First-principles data

Crystal & Symmetry & Case & Theory & Remark & Result \\
\hline
VWN2 & Imm2 & - & optB86b-vdW & - & density of electronic states g(E) within roughly 0.4 eV on either side of the Fermi level 0.501 states/eV per atom \\
SnPt$_3$S$_2$Se$_6$ & No. 156 & neutral point defect Va$_{S}$ (next to 3 Sn), periodic cell with 36 atoms & PBE+D3(BJ) & doubtful: it relaxed to a cell whose proportions differ from the given one's by over 8% & density of electronic states g(E) within roughly 0.4 eV on either side of the Fermi level 0.184 states/eV per atom \\
PaSO & No. 216 & - & GGA-PBEsol & - & density of electronic states g(E) within roughly 0.4 eV on either side of the Fermi level 1.496 states/eV per atom \\
LiFeP & No. 129 & point defect Cr$_{Fe}$, doped with 25% chromium & GGA-PBE & - & density of electronic states g(E) within roughly 0.4 eV on either side of the Fermi level 0.656 states/eV per atom; spin polarization P close to the Fermi level -27.38 %; total spin moment m$_s$ of the cell 1.891 μ_B; largest on-site spin moment 0.574 μ_B \\